Simulation summary

Crystal & System & Theory & Remark & Result \\
\hline
SiCl$_{4}$(ads) on clean Re(0001) & coverage 0.95 per nm², intact & r2SCAN+rVV10 & this method missed its lab check; at best metastable, as a reacted form is lower in r2SCAN+rVV10 & adsorption energy (negative if bound) -0.81 eV \\
amorphous Si3N4 with 4.3 NH2 and 4.3 NH per nm² & reaction Ru(tmm)(CO)3 → Ru(tmm)(CO)2* + CO (Ru(tmm)(CO)3 = tricarbonyl(trimethylenemethane)ruthenium) at a full inhibitor layer of methanesulfonic acid (bound by MeSO3H + NH2* → CH3SO3* + NH3; 3.4 per nm²), less one molecule per cell,, 1.16 nm² cell, gas at 10 Pa & transition-state theory on HSE06-D3(BJ)//r2SCAN+rVV10 & not checked against measurements; an unconfirmed saddle; its edge-sharing tetrahedra may be unusually reactive; one patch of a glass that a learned potential made; the slab has a lower form; with estimated vibrations & log k (base 10, k in s⁻¹) for the surface reaction from the adsorbed state at 250 °C -5.3 \\
FSG dielectric (SiOF) with [F] = 7 at.% (Si$_{36}$F$_{8}$O$_{68}$) & reaction Si-F + HBr → Si-Br + HF of one molecule with one Si-F bond, at one 1.58 Å bond picked as typical, with the attacked Si bonded to F at 1.58, O at 1.60, O at 1.60 and O at 1.63 Å, and the leaving F to 1 Si & r2SCAN+rVV10 & the glass is a bond-switching model & ZPE correction to the energy of the unreacted molecule next to the bond (relative to the free gas and bare glass) 0.04 eV; change in zero-point energy from the isolated gas molecule and empty glass to the transition state 0.00 eV; vibrational zero-point term in the reaction energy (starting from the free molecule and the gas-free glass, ending with the by-product as free gas) 0.04 eV \\
amorphous SiO$_{2}$ with 4.1 OH/nm² & dimethylbis(methylcyclopentadienyl)hafnium adsorbed on a full inhibitor layer of acetic acid (bound by AcOH + OH* → C2H3O2* + H2O; 3.4 per nm²), 1.45 nm² cell & r2SCAN+rVV10 & one patch of a glass that a learned potential made; the slab has a lower form & d$_{min}$(H_molecule–O_inhibitor) 2.32 Å; Δz of the precursor's Hf from the undisturbed layer's top heavy atom, positive above it 1.3 Å; net Bader charge of the adsorbed molecule 0.02 e \\